We ran rev-vdW-DF2 on the reaction RuO(PhEt)* → RuO* + PhEt* on Ru(10-15) (PhEt: ethylbenzene) (remark: this method missed its lab check; the barrier may be too low, as DFT didn't follow the whole path) and found that its activation barrier from the adsorbed reactant is 0.28 eV.
When the reaction HfCl3* → HfCl2* + Cl* on Hf/N-terminated HfN(100) is calculated with RPBE//rev-vdW-DF2 (remark: the program warned about an electronic state), the activation barrier from the adsorbed reactant is 0.38 eV.
When cyclo[C(CH2CH3)(SiH2)CHCHCHCH]* decomposition to adsorbed ethylcyclopentadienyl and SiH2* over Si-terminated NiSi2(111) is calculated with RPBE//rev-vdW-DF2, the activation barrier from the adsorbed reactant is 0.95 eV.
When the elementary step CH3C(CH2)CH3* + * → CH3C(CH2)CH2* + H* on Mo(110) is calculated with rev-vdW-DF2 (remark: this method missed its lab check), the activation barrier from the adsorbed reactant is 0.41 eV and the energy of the transition state relative to the gas-phase reactant is -1.19 eV.
When the reaction Al(dmap)* → Al* + dmap* on Al-terminated θ-CuAl2(001) (dmap: 1-dimethylamino-2-propoxide) is calculated with optB88-vdW//rev-vdW-DF2 (remark: the same calculation in rev-vdW-DF2 missed its lab check; DFT didn't follow the whole path), the activation barrier from the adsorbed reactant is 1.06 eV.
We ran optB88-vdW//rev-vdW-DF2 on the reaction Ir(CH2CHCHCH2)(Cp)* → Ir(CH2CHCHCH2)* + (Cp)* on Ir(211) (remark: the same calculation in rev-vdW-DF2 missed its lab check; the saddle has no imaginary mode on a rigid slab; the barrier may be far too high, as the path may not begin at the reactant's lowest pose; DFT didn't follow the whole path) and found that its activation barrier from the adsorbed reactant is 0.77 eV and its energy of the transition state relative to the gas-phase reactant is -3.52 eV.
When the decomposition of chemisorbed or physisorbed BBB to surface-bound B2 and B on Ni/Si-terminated NiSi(111) is calculated with r2SCAN+rVV10//rev-vdW-DF2 (remark: the same calculation in rev-vdW-DF2 missed its lab check; the surface itself rearranges; the saddle has no imaginary mode on a rigid slab; the barrier may be too low, as DFT didn't follow the whole path), the activation barrier from the adsorbed reactant is 0.77 eV.
We ran RPBE//rev-vdW-DF2 on CH3CH2CH3* ⟶ CH3CHCH3* + H* at the Al-terminated (110) facet of γ-phase TiAl (remark: the reactant is unbound in this method, so this means little) and found that its activation barrier from the adsorbed reactant is 1.84 eV.
We ran RPBE//rev-vdW-DF2 on Al(CH3)Cl(a) → AlCl(a) + CH3(a) on the rhodium (111) surface and found that its activation barrier from the adsorbed reactant is 0.20 eV.
When the reaction Ti(CH3)2Cp2* → Ti(CH3)Cp2* + CH3* on Si-terminated C54-TiSi2(111) precovered with 8.8 Si per nm² (1.82 nm² cell) is calculated with RPBE//rev-vdW-DF2 (remark: a pose with a barely broken bond is lower; an adsorbed state may be short-lived; the search may have missed a lower arrangement of the layer; the reactant is unbound in this method, so this means little), the activation barrier from the adsorbed reactant is 0.06 eV.
When the elementary step SiBr3* + * → SiBr2* + Br* on tetragonal MoSi2(112) with Si termination is calculated with rev-vdW-DF2 (remark: this method missed its lab check; the saddle has no imaginary mode on a rigid slab; the saddle is mainly another motion than the bond's breaking), the activation barrier from the adsorbed reactant is 0.09 eV.
When the decomposition of chemisorbed or physisorbed SiH2I2 to surface-bound SiH2I and I on Co/Si-terminated CoSi(100) is calculated with optB88-vdW//rev-vdW-DF2 (remark: the same calculation in rev-vdW-DF2 missed its lab check; an adsorbate has partly split; it probably has a faster way to split), the activation barrier from the adsorbed reactant is 0.09 eV.
When MoO(NH2)(OH)(ad) → MoO(NH)(OH)(ad) + H(ad) on β-Mo2N(001) (Mo/N-terminated) is calculated with rev-vdW-DF2 (remark: this method missed its lab check; the program warned about an electronic state), the activation barrier from the adsorbed reactant is 1.41 eV.